First-principles data

Within ωB97M-V/SMD//B3LYP-D4 with no outer waters, the aqueous [Al(C8H4O4)(H2O)4]⁺ ion (octahedral, singlet, ligand bound by 2 carboxyl O; ligand, in any protonation state: phthalate) is found to have a Wiberg bond order between aluminum and the coordinated carboxyl oxygen of 0.46, a minimum Al–water Wiberg bond order of 0.34 and a max. WBI(Al–OH2) of 0.35.